Mo [Im-3m], randomly placed Nb atoms on Mo sites, 6.0 per 100 lattice sites | GGA-PBEsol | root mean square deviation (RMSD) of atomic positions from the lattice sites 0.02 Å | ε_max, largest principal strain against the volume-matched perfect crystal, in any cell, ±2 pp 0.1 %